{"formula": "a free-standing (001) film of 6 cation layers cut from polar orthorhombic (Pca21) ZrO2", "case": "polar axis c, 1×2 cell, with 2 × (OH⁻ added on the positive face and H⁺ added on the negative face), doped with 1 Ca for Zr and 1 O vacancy per 53 Å² cell, dopants in the outermost cation layer at the polarization's positive face", "xc": "r2SCAN on r2SCAN+rVV10 geometries", "remark": "the same calculation in r2SCAN+rVV10 missed its lab check; the doped film is only metastable; includes a rearrangement of a face with the dopants in the middle", "E(Ca at site) − E(Ca at mid-film), negative if favorable [eV per Ca]": -0.400}